We ran r²SCAN+U on perovskite Mn2CrSbO6 (001) (2 O termination above CrSb, from the bulk band edges) and found that its IP is 5.73 eV.